Calculated properties

compound, symmetry, case, theory, remark, result
orthorhombic Hf0.5Zr0.5O2(100)/amorphous SiO2 stack, -, added F atom (bonded to 1 Hf at 2.12 Å and 1 Zr at 2.13 Å with an angle of 123°; 0.7 Å into the orthorhombic Hf0.5Zr0.5O2 from the interface) at an O vacancy with added F (charge 0; spin moment 1 μB; 0.7 Å into the orthorhombic Hf0.5Zr0.5O2 from the interface) in a stack, HSE06, one small model of the interface; the alloy is an ordered stand-in, ground-state F partial charge from intrinsic atomic orbitals -0.50 e
gallium mononitride (GaN), -, "Sn_Ga-F_i, charge +1, spin 1/2, about C1 symmetry, nucleus: Ga with 4 N at 1.89 to 1.95 Å, 1.89 Å from the atom with the most spin", r²SCAN on HSE06 geometries, the isotropic part lacks core polarization; in a test radical the isotropic part was over 25% off the all-electron value, isotropic hyperfine parameter a(⁶⁹Ga) -109 MHz; Ga-69 dipolar hyperfine constant A_dip (A∥ = A_iso + 2A_dip) 1.65 MHz
the gas-phase protolysis Al(CH3)3 + HBr → Al(CH3)2Br + CH4, -, -, r²SCAN-D4//ωB97X-D3(BJ), -, heat of reaction ΔH at 298 K -176.7 kJ/mol
beta-gallium sesquioxide, -, "Ir_Ga, charge +2, spin 1, on the Ga site with 6 O at a mean 2.00 Å, about Cs symmetry, nucleus: Ga with 6 O at 1.90 to 2.21 Å, 3.17 Å from the atom with the most spin, mean of 2 alike", DD-PBE0 on HSE06 geometries, -, ⁶⁹Ga nuclear quadrupole coupling eQV_zz/h 14.3 MHz; ∫(ρ↑ − ρ↓) dV over the atom's Voronoi cell 0.005 electrons
amorphous gallium-zinc oxide (1:5 Ga:Zn), -, "Ga atom (with a share of the trapped electrons; neighbours O at 1.83, 1.88 and 1.97 Å; nearest metal Ga at 2.42 Å; 1.53 Å from the defect) at an O vacancy (charge 0; the missing O was bonded to 2 Ga and 1 Zn; nearest metals Ga at 1.3 Å, Ga at 1.5 Å, Zn at 2.6 Å, Zn at 3.1 Å and Zn at 3.1 Å)", LAK on r²SCAN geometries, such values missed their lab check; a learned potential made the glass, ⁷¹Ga C_Q -23.3 MHz; quadrupolar asymmetry 0.77
reaction Si2Cl6* → 2 SiCl3* on Ni/Si-terminated NiSi(111) precovered with 5.2 Cl per nm², -, supercell area of 1.16 nm², optB88-vdW//rev-vdW-DF2, "the same calculation in rev-vdW-DF2 missed its lab check on clean surfaces' barriers; the search may have missed a lower arrangement of the layer; only an estimate, as no saddle converged; the clean surface's value is doubtful", "coverage-induced shift of the transition-state energy from its clean-surface value, both relative to the gas phase 1.94 eV"
pristine Al(111) slab, -, "band of the wag of CH2 bonded to C and Ru (2 modes per cell) at the reacting site after the step Ru(dmbd)(CO)3 → Ru(dmbd)(CO)2* + CO* (dmbd = 2,3-dimethylbutadiene), 1.1 nm² surface cell", rev-vdW-DF2, not checked against measurements; the product may have lower forms, out-of-plane IR intensity per cell 0.6 km/mol
"H2 on the unpassivated, Ti-terminated (111) surface of TiN", -, "undissociated, 1.08 molecules/nm²", vdW-DF2, "the same calculation in r2SCAN+rVV10 missed its lab check; at best metastable, as a reacted form is lower in r2SCAN+rVV10", adsorption energy E_ads (negative = exothermic) -0.25 eV
gaseous P(NMe2)2, -, name: bis(dimethylamido)phosphorus, binary-encounter-Bethe (BEB) theory on G0W0 levels//ωB97X-D3(BJ), not checked against measurements, "electron-impact ionization rate constant (Maxwellian EEDF, T_e = 2 eV) 1.4e-15 m³/s; electron-impact ionization rate constant (Maxwellian EEDF, T_e = 3 eV) 7.2e-15 m³/s; electron-impact ionization rate constant (Maxwellian EEDF, T_e = 5 eV) 3.6e-14 m³/s; electron-impact ionization rate constant (Maxwellian EEDF, T_e = 10 eV) 1.6e-13 m³/s"
TiSi, Pnma, "antisite disorder, long-range order parameter 0.90, where 1 is ordered and 0 random, begun with parallel moments", PBEsol, relaxed without spin, approx. Ti share of PDOS(E_F) 94 %; approx. Si share of PDOS(E_F) 6 %
clean (110) face of InAs, -, "reaction PH3(g) → PH2* + H* (dissociative adsorption; PH2 goes to the In atom and H to the As atom) at two bonded surface atoms (bare In and bare As), 1.57 nm² supercell", ωB97M-V//r²SCAN+rVV10, r2SCAN+rVV10 missed its lab check on barriers, energy barrier measured from the adsorbed state 1.69 eV; energy of the transition state above the separated reactants 1.00 eV; reverse barrier 1.49 eV
a-In-Sn-O (In:Sn = 9:1) containing an H_i defect, -, -, HSE06, "a learned potential made the glass; not checked against measurements; leaves out levels buried in the valence band; some of its traps are shallow in r2SCAN, and may ionise in a larger cell", site standard deviation of the occupied KS defect level for hydroxyl plus two trapped electrons at charge -1 0.45 eV